Simulation summary

VGaAl2 [I4/mmm] was studied in r²SCAN, where its plasma frequency equals 1.56 eV, its rms Fermi velocity equals 3.27 ×10⁵ m/s, its resistivity times mean free path equals 78.0 ×10⁻¹⁶ Ω m², its lowest plasma frequency equals 1.24 eV, its highest plasma frequency equals 1.70 eV and its resistivity times mean free path along best axis equals 71.3 ×10⁻¹⁶ Ω m². Within r²SCAN, La3Ag4Si2 [C2/m] is found to have an interband ε2 (0.5 eV) of 30, an interband ε2 (0.75 eV) of 25, an interband ε2 (1 eV) of 30, an interband ε2 (1.25 eV) of 29, an interband ε2 (1.5 eV) of 25 and an interband ε2 (2 eV) of 15.